HSE06 run on orthorhombic Cd₂SnSiP₄ (Ama2, No. 40) finished: computed E_gap = 0.24 eV
HISS+SOC run on Sc₃Ru₂NiSn₃, film with its surfaces parallel to the (101̄0) planes, approximately 13 Å thick, indexed in the ordered unit cell, with Lu on the outermost Sc sites finished: computed E_gap = 0.00 eV
r2SCAN run on rhombohedral PtBi₂Se (112̄0) surface (R3̄m, No. 166), film thickness 5.9 Å finished: computed E_gap = 0.00 eV
HISS run on Ni5Al (P-62m), (10-10) surface, 11.2 Å film finished: computed E_gap = 0.00 eV